Computed values

According to RPBE, the (11-20) surface of InGaAsSb in R3m (4.3 Å film) (remark: doubtful: it includes the strain energy of another functional's geometry) has a surface energy of 0.17 J/m2.
According to PBE+D3(BJ)-ATM+SOC, PtSb<sub>2</sub> (10-10) in P-3m1, trigonal (3.5 Å thick layer) (remark: doubtful: it includes the strain energy of another functional's geometry) has a surface energy of 0.90 J/m2.
At the PBE level, LaMnSi<sub>2</sub> (001) in Cmcm, orthorhombic (6.0 Å thick layer) shows a surface energy of 1.32 J/m2.
According to LDA (VWN), the (0001) surface of 4H-Ag in P63/mmc (4.7 Å film) (remark: doubtful: it includes the strain energy of another functional's geometry) has a surface energy of 1.17 J/m2. As measured, Ag (Fm-3m) has a mean surface energy of 1.14 J/m² (crystal-vapour).
At the LDA level, ZnGeN<sub>2</sub> (11-20) in R3m, rhombohedral (9.5 Å thick layer) (remark: doubtful: it includes the strain energy of another functional's geometry) shows a surface energy of 1.45 J/m2.
According to r2SCAN, PtNiSi<sub>2</sub> (100) in Pmn2<sub>1</sub>, orthorhombic (10.5 Å thick layer) (remark: doubtful: it includes the strain energy of another functional's geometry) has a surface energy of 1.74 J/m2.
At the r2SCAN level, chalcopyrite AgInSe<sub>2</sub> (110) in I-42d, tetragonal (4.3 Å thick layer) shows a surface energy of 0.31 J/m2.
At the PBEsol level, the (100) surface of TaNbC2 in C2/m (15.7 Å film) shows a surface energy of 3.53 J/m2.
According to WC, anti-Ruddlesden–Popper Ca<sub>4</sub>As<sub>2</sub>O (100) (6.7 Å thick layer) (remark: doubtful: it includes the strain energy of another functional's geometry) has a surface energy of 1.12 J/m2.
According to PBEsol, the (001) surface of IrO2 in P42/mnm (6.3 Å film) has a surface energy of 2.59 J/m2.
According to PBEsol, ordered CdS<sub>0.75</sub>Te<sub>0.25</sub> (11-20) in R-3m, rhombohedral (3.9 Å thick layer) has a surface energy of 0.40 J/m2.
According to r2SCAN, Ag<sub>4</sub>GeCS<sub>6</sub> (010) in Cm, monoclinic (5.9 Å thick layer) (remark: doubtful: it includes the strain energy of another functional's geometry) has a surface energy of 0.16 J/m2.
According to PBEsol, V<sub>2</sub>AlC MAX phase (11-20) in P6<sub>3</sub>/mmc, hexagonal (4.3 Å thick layer) has a surface energy of 3.00 J/m2.
According to PBE, the (11-20) surface of InGaPSb in R3m (8.6 Å film) has a surface energy of 0.23 J/m2.
According to PET-OMat-S (machine-learned potential), ordered Mg<sub>0.5</sub>Zn<sub>0.5</sub> (100) in Pmmn, orthorhombic (7.8 Å thick layer) has a surface energy of 0.64 J/m2.
At the PBE level, GeSiCSn (11-20) in R3m, rhombohedral (7.5 Å thick layer) (remark: doubtful: it includes the strain energy of another functional's geometry) shows a surface energy of 1.05 J/m2.
At the SevenNet-0 (machine-learned potential) level, the (100) surface of HfO2 in P42/nmc (5.4 Å film) shows a surface energy of 1.60 J/m2.
At the PBE level, ordered Hf<sub>0.5</sub>Ti<sub>0.5</sub>Si (010) in Pmc2<sub>1</sub>, orthorhombic (5.1 Å thick layer) shows a surface energy of 2.32 J/m2.
According to PBEsol, NaAuPb (110) in Fmmm, orthorhombic (4.9 Å thick layer) has a surface energy of 0.54 J/m2.
At the PBE+D4 level, the (11-20) surface of SrZnAlSi2 in P3m1 (8.3 Å film) shows a surface energy of 0.98 J/m2.
According to PET-OMAD-S+D3(BJ) (machine-learned potential), ordered CdS<sub>0.5</sub>Se<sub>0.5</sub> (11-20) in P3m1, trigonal (4.3 Å thick layer) has a surface energy of 0.51 J/m2.
According to TPSS, Cs<sub>2</sub>ZrI<sub>6</sub> (111) in Fm-3m, cubic (6.7 Å thick layer) (remark: doubtful: it includes the strain energy of another functional's geometry) has a surface energy of 0.02 J/m2.
At the SevenNet-l3i5 (machine-learned potential) level, D03 Fe<sub>3</sub>Al (110) (4.1 Å thick layer) shows a surface energy of 1.87 J/m2.
According to PBE, the (11-20) surface of MgZn3S2Te2 in P3m1 (10.4 Å film) has a surface energy of 0.23 J/m2.
At the r2SCAN level, CSi<sub>3</sub> (11-20) in P3m1, trigonal (10.1 Å thick layer) (remark: doubtful: it includes the strain energy of another functional's geometry) shows a surface energy of 0.61 J/m2.
At the r2SCAN level, In<sub>3</sub>AsSb<sub>2</sub> (11-20) in P-3m1, trigonal (8.2 Å thick layer) (remark: doubtful: it includes the strain energy of another functional's geometry) shows a surface energy of 0.46 J/m2.
At the PBE level, Mg<sub>2</sub>SnS<sub>3</sub> (010) in Immm, orthorhombic (8.2 Å thick layer) (remark: doubtful: it includes the strain energy of another functional's geometry) shows a surface energy of 0.27 J/m2.
At the LDA level, LiPt (11-20) in P-6m2, hexagonal (6.9 Å thick layer) shows a surface energy of 2.02 J/m2.
At the PBEsol level, Ti<sub>2</sub>N<sub>2</sub>O (010) in Cmc2<sub>1</sub>, orthorhombic (12.0 Å thick layer) shows a surface energy of 1.42 J/m2.
According to PET-OMat-S (machine-learned potential), the (110) surface of Fe2CoAu in Pmmm (4.3 Å film) has a surface energy of 1.48 J/m2.
According to PET-OMat-S (machine-learned potential), Hf<sub>4</sub>CN<sub>3</sub> (010) in C2/m, monoclinic (8.1 Å thick layer) has a surface energy of 2.55 J/m2.
At the PBE level, TaWO<sub>4</sub> (100) in Cmmm, orthorhombic (3.5 Å thick layer) (remark: doubtful: it includes the strain energy of another functional's geometry) shows a surface energy of 1.25 J/m2.